IrRuO₄ [#65]
functional: SevenNet-l3i5 (machine-learned potential)
Debye temperature derived from elastic moduli: 431.4 K

ordered Rb₀.₅Na₀.₅Cl₀.₅I₀.₅ [#99], (110) face, film 9.7 angstroms in thickness
functional: PBEsol
conduction band minimum below the vacuum level: 1.91 eV

O1-cobalt dioxide [#164], two-dimensional (2D) nanosheet, 2 ML
functional: PBE+D3(BJ)
magnetic moment per atom: 0.33 Bohr magnetons per atom

InSbSe3, sheet
functional: PBEsol
remark: doubtful
conduction band minimum below the vacuum level: 5.12 eV

Suzuki-type Li₆MgCl₈, V_Cl⁰ (5-fold site), supercell size: 30 atoms
functional: HSEsol
calculated widest band gap in the vicinity of the Fermi level: 4.124 eV
calculated ε(lowest unoccupied) − ε(highest occupied): 1.156 eV
net μ_spin per cell: 1 μ_B
largest on-site spin moment: 0.061 μ_B

LaNi₂As₂ [#139], (101) face, film 3.8 angstroms in thickness
functional: PBEsol
surface formation energy: 1.10 J/m^2

ZrGeSb [#129], (100) face, film 3.8 angstroms in thickness
functional: PBEsol
surface formation energy: 1.36 J/m^2

15R-silicon carbide [#160], N_C (site 1 of 5), on 1 of 20 sublattice sites
functional: GFN1-xTB (tight binding)
calculated widest band gap in the vicinity of the Fermi level: 1.952 eV
calculated ε(lowest unoccupied) − ε(highest occupied): 0.000 eV
measured: undoped SiC (15R, R3m): band gap 3.0 eV (indirect)

In2GaSe2S [Cm]
functional: SevenNet-l3i5+D3(BJ) (machine-learned potential)
mean atomic volume: 27.2 Å3/atom

ScIn₃O₆ [#146], Ca_Sc, on 1 of 4 sublattice sites
functional: HSE03
calculated widest band gap in the vicinity of the Fermi level: 3.140 eV
calculated ε(lowest unoccupied) − ε(highest occupied): 0.000 eV
net μ_spin per cell: 1 μ_B
largest on-site spin moment: 0.112 μ_B

HfCoNiSi₂ [#119]
functional: PBE
mean atomic volume: 13.5 Å3/atom

wurtzite zinc oxide [#186], (101̄0) face, film 5.7 angstroms in thickness
functional: PBE
surface formation energy: 0.77 J/m^2

Au₂CuSn₃ [#187]
functional: MACE-MPA-0 (machine-learned potential)
bulk modulus B_0: 70 GPa

HgZn7S6Te2 [P3m1]
functional: PBE+D3(BJ)+U
calculated widest band gap in the vicinity of the Fermi level: 0.253 eV
calculated ε(lowest unoccupied) − ε(highest occupied): 0.253 eV

Sb2Te3, Bi substituting for Te (6-fold site) in a sheet, under -0.5% of biaxial strain in its plane, 16.7% Bi
functional: r²SCAN
WF: 4.88 eV

moncheite (platinum ditelluride), (112̄0) face, film 10.1 angstroms in thickness
functional: PBE
surface formation energy: 0.65 J/m^2